Computed values

1. Sn-doped β-Ga₂O₃ (C2/m, 8.33% of Ga sites substituted, 3.2×10²¹ cm⁻³), periodic array of neutral dopants, site beside 6 O, at the undoped r2SCAN lattice, site symmetry m, no spin-orbit coupling: DFT (r2SCAN) (remark: not checked against measurements) EF − EC (rigid-band approximation, undoped host at the same electron concentration) 1.895 eV, rigid-band density of states at the Fermi level of the undoped host at the same electron concentration 3.6e+21 per eV per cm³
2. ferroelectric orthorhombic hafnia, interstitial Sn atom, in the lowest form on its migration path: DFT (PBEsol) (remark: depends on the cell's size; not checked against measurements) lowest principal value of the elastic dipole tensor for q = +4, EF = E_VBM (positive = expansive) 26.2 eV, elastic dipole P_mid (intermediate eigenvalue, positive for outward expansion of the crystal), charge +4, EF = VBM 34.1 eV, P1 in the +4 charge state for EF = Ev (elastic dipole principal values ordered P1 ≥ P2 ≥ P3, positive for dilatation of the crystal) 54.3 eV
3. *SiFI₂ → *SiI₂ + *F on the Ni/Si-terminated NiSi(111) facet: rev-vdW-DF2 (remark: this method missed its lab check; no saddle was found on the path) forward barrier on the proposed reaction coordinate, measured from the adsorbed reactant 0.51 eV
4. amorphous InGaZnO4 of low density (5.24 g/cm³), O atom (bonded to 2 Ga and 1 Zn at 1.83 to 1.96 Å), defect-free, quenched sample 2: LAK on r²SCAN geometries (remark: such values missed their lab check; a learned potential made the glass) ¹⁷O quadrupole coupling constant (C_Q) -4.20 MHz